First-principles data

According to optB88-vdW, the Hg_Al defect in scandium aluminum nitride (Sc2AlN3) [Immm] (under -1.5% of biaxial strain in the (001) plane ({110} on the underlying cubic axes), 1 in 5) (remark: doubtful: a missing or small moment may come from starting with too little spin, or none) has a cell spin magnetic moment of 0.000 Bohr magnetons and a largest local spin magnetic moment μ_spin of 0.000 Bohr magnetons.
At the DFT-LDA level, the Li_Mg defect in magnesium zinc oxide (Mg2ZnO3) [I4/mmm] (under +1.6% of biaxial strain in the (001) plane, 25% Li) (remark: doubtful) shows a cell spin magnetic moment of 0.130 Bohr magnetons and a largest local spin magnetic moment μ_spin of 0.019 Bohr magnetons.
According to r2SCAN+D3(BJ), the In_Hf defect in hafnium titanium sulfide (Hf2TiS6) [P-3m1] (25% In) (remark: doubtful) has a cell spin magnetic moment of 0.168 Bohr magnetons and a largest local spin magnetic moment μ_spin of 0.034 Bohr magnetons.
According to DFT-LDA, a neutral Ti interstitial in half-Heusler TiPtGe [F-43m] (48-atom cell) (remark: doubtful: the moment doesn't fit the electron count, so bands are partly filled on this k-mesh) has a cell spin magnetic moment of 2.218 Bohr magnetons and a largest local spin magnetic moment μ_spin of 0.905 Bohr magnetons.
According to WC, the N_O defect in stishovite (silicon dioxide) (25% N) has a cell spin magnetic moment of 0.991 Bohr magnetons and a largest local spin magnetic moment μ_spin of 0.560 Bohr magnetons.
At the DFT (PBEsol) level, the neutral O_i defect in sodium lithium sulfide (NaLi3S2) [Fd-3m] (24-atom cell) shows a cell spin magnetic moment of 2 Bohr magnetons and a largest local spin magnetic moment μ_spin of 0.259 Bohr magnetons.
According to optB86b-vdW, a neutral Mo vacancy (next to 3 S and 3 Se) in Mo2SSe3 [P3m1] (24-atom cell) has a cell spin magnetic moment of 0.009 Bohr magnetons and a largest local spin magnetic moment μ_spin of 0.002 Bohr magnetons.
According to PBE+D3(BJ), the Cd_Ga defect in hexagonal gallium(II) sulfide (6.25% Cd) (remark: doubtful: the moment doesn't fit the electron count, so bands are partly filled on this k-mesh) has a cell spin magnetic moment of 0.562 Bohr magnetons and a largest local spin magnetic moment μ_spin of 0.057 Bohr magnetons.
At the DFT (PBE) level, a neutral P vacancy in Al2PAs [R3m] (28-atom cell) shows a cell spin magnetic moment of 1 Bohr magnetons and a largest local spin magnetic moment μ_spin of 0.056 Bohr magnetons.
At the r2SCAN+rVV10 level, the As_S defect (site 1 of 3) in wurtzite-stannite silver zinc tin sulfide (1 in 16) shows a cell spin magnetic moment of 1 Bohr magnetons and a largest local spin magnetic moment μ_spin of 0.226 Bohr magnetons.
According to LAK, the neutral V_Mg defect in MgZnGeO4 [Imma] (28-atom cell) has a cell spin magnetic moment of 2 Bohr magnetons and a largest local spin magnetic moment μ_spin of 0.372 Bohr magnetons.
At the revPBE level, the Ti_Ta defect in tantala [Cmmm] (1 in 8) (remark: doubtful) shows a cell spin magnetic moment of 0.117 Bohr magnetons and a largest local spin magnetic moment μ_spin of 0.013 Bohr magnetons.
At the DFT (PBE) level, the neutral Li_Ga defect in alpha-lithium gallium oxide [R-3m] (28-atom cell) shows a cell spin magnetic moment of 2 Bohr magnetons and a largest local spin magnetic moment μ_spin of 0.143 Bohr magnetons.
At the revPBE level, the W_V defect in gold aluminum vanadium oxide (AuAlV2O7) [C2] (1 in 6) shows a cell spin magnetic moment of 1 Bohr magnetons and a largest local spin magnetic moment μ_spin of 0.379 Bohr magnetons.
At the WC level, a neutral Na vacancy (site 3 of 3) in Na5AgF6 [P2/m] (24-atom cell) shows a cell spin magnetic moment of 1 Bohr magnetons and a largest local spin magnetic moment μ_spin of 0.300 Bohr magnetons.
According to PBE+D3(BJ), the Sb_Se defect (site 2 of 4) in WSSe [P3m1] (1 in 12) (remark: doubtful) has a cell spin magnetic moment of 0.088 Bohr magnetons and a largest local spin magnetic moment μ_spin of 0.011 Bohr magnetons.
At the LAK level, the Nb_W defect (site 2 of 2) in magnesium zinc tungsten oxide (MgZnW2O8) [P2] (1 in 4) shows a cell spin magnetic moment of 1 Bohr magnetons and a largest local spin magnetic moment μ_spin of 0.138 Bohr magnetons.
According to DFT (r2SCAN), the neutral V_Bi defect (4-fold site) in a sheet of Bi2OSe2 (20-atom cell) (remark: doubtful: the moment doesn't fit the electron count, so bands are partly filled on this k-mesh) has a cell spin magnetic moment of 0.750 Bohr magnetons and a largest local spin magnetic moment μ_spin of 0.199 Bohr magnetons.
At the PBE+D3 level, the neutral V_Cl defect (next to 6 K) in cesium potassium chloride (CsK3Cl4) [Pm-3m] (32-atom cell) shows a cell spin magnetic moment of 0.998 Bohr magnetons and a largest local spin magnetic moment μ_spin of 0.008 Bohr magnetons.
According to DFT (PBEsol), the Sr_Na defect in elpasolite cesium sodium lanthanum chloride (1 in 4) (remark: doubtful: the moment doesn't fit the electron count, so bands are partly filled on this k-mesh) has a cell spin magnetic moment of 0.785 Bohr magnetons and a largest local spin magnetic moment μ_spin of 0.105 Bohr magnetons.
At the revTPSS level, the neutral V_Mg defect in antifluorite magnesium germanide (24-atom cell) (remark: doubtful) shows a cell spin magnetic moment of 0.296 Bohr magnetons and a largest local spin magnetic moment μ_spin of 0.025 Bohr magnetons.
At the DFT (r2SCAN) level, the neutral Al_Mo defect in cesium aluminum molybdate [P-3m1] (36-atom cell) shows a cell spin magnetic moment of 3 Bohr magnetons and a largest local spin magnetic moment μ_spin of 0.884 Bohr magnetons.
According to DFT (PBEsol), the neutral V_Pb defect in lead(II) telluride [I4/mmm] (under +1% of biaxial strain in the (001) plane, 32-atom cell) (remark: doubtful) has a cell spin magnetic moment of 0.449 Bohr magnetons and a largest local spin magnetic moment μ_spin of 0.041 Bohr magnetons.
At the DFT (PBE) level, Pb substituting for In in YSc2In2N5 [R-3m] (1 in 6) shows a cell spin magnetic moment of 0.995 Bohr magnetons and a largest local spin magnetic moment μ_spin of 0.208 Bohr magnetons.
According to DFT (PBE), the Sn_Ga defect (next to 4 P) in InGaPSb [P3m1] (25% Sn) (remark: doubtful) has a cell spin magnetic moment of 0.119 Bohr magnetons and a largest local spin magnetic moment μ_spin of 0.032 Bohr magnetons.
At the hybrid DFT (HSE06) level, the neutral As_In defect in indium gallium arsenide (InGaAs2) [P3m1] (36-atom cell) (remark: doubtful) shows a cell spin magnetic moment of 0.000 Bohr magnetons.
According to DFT (PBEsol), the Au_Mg defect (site 3 of 3) in magnesium zinc oxide (Mg7ZnO8) [Cmmm] (7.14% Au) has a cell spin magnetic moment of 1 Bohr magnetons and a largest local spin magnetic moment μ_spin of 0.484 Bohr magnetons.
According to DFT (PBE), the Ti_Fe defect in scandium bismuth iron oxide (ScBi2FeO6) [R3] (1 in 4) has a cell spin magnetic moment of 14 Bohr magnetons and a largest local spin magnetic moment μ_spin of 3.844 Bohr magnetons.
According to WC, the neutral V_Al defect in indium aluminum oxide (InAlO3) [R32] (40-atom cell) has a cell spin magnetic moment of 3 Bohr magnetons and a largest local spin magnetic moment μ_spin of 0.324 Bohr magnetons.
According to DFT (PBEsol), the neutral V_Au defect in Co-Au compound Co3Au [Pm-3m] (32-atom cell) (remark: doubtful) has a cell spin magnetic moment of 43.12 Bohr magnetons.
According to PBE+D3(BJ), the Zn_Al defect (site 2 of 4) in Al4Se3S [P3m1] (1 in 16) (remark: doubtful: the moment doesn't fit the electron count, so bands are partly filled on this k-mesh) has a cell spin magnetic moment of 0.556 Bohr magnetons and a largest local spin magnetic moment μ_spin of 0.024 Bohr magnetons.
At the DFT (r2SCAN) level, the C_N defect (site 1 of 2) in boron nitride [P-6m2] (12.5% C) shows a cell spin magnetic moment of 1 Bohr magnetons and a largest local spin magnetic moment μ_spin of 0.191 Bohr magnetons.